Computed values

r2SCAN run on orthorhombic Ga2Mg5Ba [Immm], (100) surface plane, 11.2 Å thick finished: average distance from each atom to its closest neighbor = 2.830 Å, slab thickness between the outermost nuclei = 8.872 Å, shortest interatomic distance = 2.700 Å
PBEsol run on tetragonal Ga9AgY2 [P4/mmm], V_Y×, 24-atom simulation cell finished: DOS within ~0.4 eV of EF = 0.372 states/eV per atom
PBEsol run on rhombohedral Zn5HgTe6 [R3], Br_Te (site 2 of 4), substituted fraction x = 1/12 finished: lattice parameter a = 7.566 Å, unit cell dimension c = 21.20 Å, average distance from the dopant site to its 4 nearest neighbors = 2.777 Å, relative change in mean atomic volume = 1.070 %
HSEsol run on YFBr2, sheet finished: calculated largest Eg near the Fermi energy = 4.961 eV, calculated energy of the lowest unoccupied state relative to the highest occupied state = 4.961 eV
PET-OMat-S (machine-learned potential) run on orthorhombic HgCdMgS3 [Imm2] finished: bulk modulus B0 = 53 GPa
r²SCAN+rVV10 run on monoclinic La6GeBi2Te3 [C2/m] finished: DOS within ~0.4 eV of EF = 0.373 states/eV per atom
HSE06 run on CaAuAl2 [Cmcm], (001) surface, 7.0 Å film finished: calculated band-gap energy = 0.0 eV
r2SCAN run on rhombohedral MnZnCa3O6 [R-3c], Li_Zn, substituted fraction x = 1/4 (remark: not the ground state) finished: lattice parameter a = 9.090 Å, unit cell dimension c = 10.56 Å, average distance from the dopant site to its 6 nearest neighbors = 2.170 Å, relative change in mean atomic volume = -0.564 %